Calculated properties

MEAM (force field) run on AlN, +3.6% [11-20] uniaxial strain, lateral dimensions fixed finished: energy difference ΔE with respect to the unstrained lattice = 11.85 meV atom⁻¹, uniaxial normal stress (compression negative) = 9.477 GPa
rev-vdW-DF2 run on alpha-GeSe, uniaxial strain ε = -4.5% along [001] (remark: doubtful) finished: energy difference ΔE with respect to the unstrained lattice = 2.980 meV atom⁻¹
PBE+D3(BJ) run on trigonal W2Mo2S3Se5 (P3m1, #156), +0.8% biaxial strain parallel to (0001) finished: energy difference ΔE with respect to the unstrained lattice = 1.872 meV atom⁻¹, average in-plane stress (tensile positive) = 2.019 GPa
GFN1-xTB (tight binding) run on monoclinic In6PAs5 (Pm, #6), [001], [100] shear strain component = +4.5% finished: energy difference ΔE with respect to the unstrained lattice = 2.186 meV atom⁻¹, shearing stress = 0.561 GPa
SevenNet-0 (machine-learned potential) run on rhombohedral Li3Ni3TeO8 (R-3m, #166), -2.4% biaxial strain parallel to (0001) finished: energy difference ΔE with respect to the unstrained lattice = 8.378 meV atom⁻¹, average in-plane stress (tensile positive) = -5.771 GPa
PET-MAD-S 1.6 (machine-learned potential) run on YSc (P-6m2), +1.5% uniaxial strain along [0001], other dimensions held finished: energy difference ΔE with respect to the unstrained lattice = 1.708 meV atom⁻¹, uniaxial normal stress (compression negative) = 1.221 GPa
PET-MAD-S 1.6 (machine-learned potential) run on trigonal AlBN2 (P3m1, #156), +4.5% biaxial strain parallel to (0001) finished: energy difference ΔE with respect to the unstrained lattice = 53.79 meV atom⁻¹, average in-plane stress (tensile positive) = 20.85 GPa
DFT-PBEsol run on tetragonal In3GaTe4 (I422, #97), +3% biaxial strain parallel to (110) finished: energy difference ΔE with respect to the unstrained lattice = 9.670 meV atom⁻¹, average in-plane stress (tensile positive) = 1.644 GPa
MACE-MPA-0 (machine-learned potential) run on monoclinic In3GaN4 (Pm, #6), uniaxial strain ε = +2% along [010] finished: energy difference ΔE with respect to the unstrained lattice = 2.802 meV atom⁻¹, uniaxial normal stress (compression negative) = 2.989 GPa
BLYP run on willemite-II Si3N4, +3% biaxial strain parallel to (111) finished: energy difference ΔE with respect to the unstrained lattice = 30.26 meV atom⁻¹, average in-plane stress (tensile positive) = 15.15 GPa
DFT-PBEsol run on orthorhombic Li2BiNbO6 (Amm2, #38), uniaxial strain ε = +1.5% along [010] finished: energy difference ΔE with respect to the unstrained lattice = 0.819 meV atom⁻¹, uniaxial normal stress (compression negative) = 1.139 GPa
MACE-MPA-0 (machine-learned potential) run on MnCoSb4 (P2/m), +2% uniaxial strain along [100], other dimensions held finished: energy difference ΔE with respect to the unstrained lattice = 3.297 meV atom⁻¹, uniaxial normal stress (compression negative) = 2.429 GPa